When C₆MoNb₂TaTi₂ (No. 5) ((001) plane strained biaxially by -0.5%) is calculated with PET-MAD-S 1.6 (machine-learned potential), the ΔE vs. the undeformed cell is 0.690 meV/atom and the average in-plane stress (tensile positive) is -2.163 GPa. We ran r2SCAN+D3(BJ) on S₂Zr (No. 166) ((0001) plane strained biaxially by -1%) and found that its ΔE vs. the undeformed cell is 2.542 meV/atom and its average in-plane stress (tensile positive) is -1.723 GPa. We ran PET-OMat-S (machine-learned potential) on Ni₃Pt (No. 166) (sheared by +3% between the [11̄00] and [0001] axes) and found that its ΔE vs. the undeformed cell is 2.928 meV/atom and its shear stress is 2.606 GPa. We ran GGA-PBEsol on BHg₂LiSe₄ (No. 82) ((001) plane strained biaxially by +1.5%) and found that its ΔE vs. the undeformed cell is 1.959 meV/atom and its average in-plane stress (tensile positive) is 0.908 GPa.